First-principles data

At the PET-MAD-S 1.6 (machine-learned potential) level, an In dopant on a Ga site (site 1 of 4) in Ga2AlNP2 in Cm (1/12 substitution) shows an energy of substitution of 0.21 eV.
At the LDA level, a Cl dopant on an O site in double perovskite Ba2MgMoO6 (1/24 substitution) (remark: doubtful: it includes the strain energy of another functional's geometry) shows an energy of substitution of 3.35 eV.
At the PBEsol level, In substituting for Ti in D022 TiAl3 in I4/mmm (1 in 16) shows an energy of substitution of 2.86 eV.
According to PET-OMat-S+D3(BJ) (machine-learned potential), a Zr dopant on a Sn site in Hf2SnSSe5 in P3m1 (1/4 substitution) has an energy of substitution of -2.38 eV.
At the OFR2 level, a Cu dopant on a Zn site (next to 4 Se) in Hg4Zn2Se3Te3 in P3m1 (1/6 substitution) (remark: doubtful: it includes the strain energy of another functional's geometry) shows an energy of substitution of 1.36 eV.
At the r2SCAN level, a Hg dopant on an Al site in Ba2Al in I4/mmm (1/9 substitution) (remark: doubtful) shows an energy of substitution of -1.08 eV.
According to vdW-DF2, a P dopant on a Ti site in anatase titania in I41/amd (1/10 substitution) has an energy of substitution of 6.35 eV.
According to r2SCAN+D3(BJ)-ATM, an Al dopant on a Zn site (next to 4 Te) in Zn5SSe2Te2 in I-4m2 (1/15 substitution) has an energy of substitution of 1.63 eV.
According to PBEsol, an Al dopant on a B site in Nb5BSi3 in P63/mcm (1/4 substitution) has an energy of substitution of 2.41 eV.
At the PBEsol level, a Zr dopant on a Ti site in SnB2TiO6 in R-3 (1/4 substitution) (remark: doubtful: the cell isn't fully relaxed) shows an energy of substitution of -0.95 eV.
At the r2SCAN+rVV10 level, a Ti dopant on a Sn site in strontium orthostannate in P42/ncm (1/4 substitution) shows an energy of substitution of -4.73 eV.
According to PET-OMAD-S (machine-learned potential), Zn substituting for Cu in infinite-layer SrCuO2 in P4/mmm (1 in 8) has an energy of substitution of -1.03 eV.
At the PET-OMat-S (machine-learned potential) level, a Ti dopant on a Bi site in SrBiO2Br in P21/m (1/6 substitution) shows an energy of substitution of -2.94 eV.
According to LDA, a Ga dopant on a Si site in NiSiP2 in P3m1 (1/9 substitution) (remark: doubtful: it includes the strain energy of another functional's geometry) has an energy of substitution of 0.18 eV.
According to HSE06, a Ga dopant on a Hg site in Ag2HgSiS4 in Pmn21 (1/4 substitution) (remark: doubtful: it includes the strain energy of another functional's geometry) has an energy of substitution of 0.22 eV.
According to r2SCAN+SOC, a La dopant on a Sr site (4-fold site) in Sr5Ag3 in Fmmm (1/20 substitution) (remark: doubtful: it includes the strain energy of another functional's geometry) has an energy of substitution of 0.28 eV.